A thin film exposing the (10-10) face of InSc2 (about 9 Å thick, with Hf for the outermost Sc) was studied in revPBE, where its DOS near E_F (about ±0.2 eV) equals 1.195 states/eV per atom.

The (11-20) surface of PbSb2O6-type CaSb2O6 [P-31m] (10.6 Å film) was studied in PBE+D3(BJ), where its conduction band minimum below the vacuum level equals 5.0 eV.

Within AM05, Ca2Cs5As3 [I4/mmm] (remark: doubtful: the gap is so narrow that the bands may be inverted) is found to have an electron band mass of 0.23 m_0.

When Si3N4 (amorphous) is measured, the electron affinity is 2.1 eV. Within HSE06@PBE, the (0001) surface of β-Si3N4 [P63/m] (5.9 Å film) is found to have a conduction band minimum below the vacuum level of 3.4 eV.

A neutral Cd-site vacancy in Zn2CdMgS4 [Amm2] (32-atom cell) was studied in LAK (remark: doubtful: the moment doesn't fit the electron count, so bands are partly filled on this k-mesh), where its total magnetic moment per cell equals 1.333 Bohr magnetons and its maximum local spin moment equals 0.246 Bohr magnetons.

Within DFT (LDA), a (10-10) slab of PtNi [R-3m] (5.4 Å film) is found to have a vacuum work function of 5.5 eV.

The (001) surface of SnZnSi2O6 [C2/c] (7.7 Å film) was studied in DFT-r2SCAN, where its mean nearest-neighbour distance equals 1.692 Å, its slab thickness between the outermost nuclei equals 6.941 Å and its shortest nearest-neighbor distance equals 1.590 Å.

GaCuSSe [P3m1] was studied in PET-MAD-S 1.6 (machine-learned potential), where its minimum optical phonon frequency ω_min at the Γ point (imaginary modes negative) equals 59.66 cm⁻¹.

Within DFT-HSE06, a (11-20) slab of ZnMg3O4 [R-3m] (7.5 Å film) is found to have a calculated smallest valence-to-conduction band gap at the same k-point of 2.806 eV.

A (110) slab of TiHfN2 [P4/mmm] (6.6 Å film) was studied in rev-vdW-DF2, where its vacuum work function equals 2.7 eV.

Within revPBE, the (010) surface of CoNiGeSi [Pmc21] (11.6 Å film) is found to have a calculated electronic band gap of 0.0 eV.

Within rVV10, Sn2MgGe3O6 [Pmm2] is found to have an electron band mass of 0.75 m_0.